Calculated properties

NEtMe2 adsorbed on α-cristobalite SiO2(101) with 4.9 single silanols per nm², molecular adsorption, coverage 0.61 nm⁻²
functional: HSE06-D3//r2SCAN+rVV10
remark: the same calculation in r2SCAN+rVV10 missed its lab check
electronic adsorption energy ΔE_ads, exothermic negative: -0.96 eV

hydrogenated amorphous silicon carbide (SiC:H) with 42% H (modelled as Si40C44H60), reaction Si-C + HF → Si-F + H-C of one molecule with one Si-C bond, at one 1.89 Å bond picked as typical, with the attacked Si bonded to 4 C, and the leaving C to 2 H and 2 Si at angles of 105°, 107° and 115° to the bond
functional: rev-vdW-DF2 on r2SCAN+rVV10 geometries
remark: not checked against measurements; the glass is a bond-switching model
relative energy ΔE of the reactant complex (free gas + empty glass = 0): -0.24 eV

otherwise H-covered 4H-SiC(0001) with bilayer steps, reaction NH2* → NH* + H* (decomposition of an adsorbed fragment; the group's H moves to a surface C atom that is two bonds from its site) at two neighbouring atoms of a step's edge (C-NH2 and bare C), 2.62 nm² cell
functional: rev-vdW-DF2//r2SCAN+rVV10
remark: r2SCAN+rVV10 missed its lab check on barriers; the reference surface relaxed to a lower form
energy barrier: 1.03 eV
reverse barrier: 1.38 eV

GaN(10-10), with one OH on each top Ga and one H on each top N, etch step *Ga + *OH + HBr(g) → *Ga-Br + H2O(g) (HBr turning OH into H2O), 0.99 nm² cell
functional: RPBE//r2SCAN+rVV10
remark: not checked against measurements; a higher saddle may lie on the way; the saddle covers only a later part of the step
ΔE‡ relative to the initial state of the path: 0.38 eV
ETS (relative to separated reactants): 0.04 eV
overall energy barrier (largest increase from any state to a subsequent one, including desorption): 0.38 eV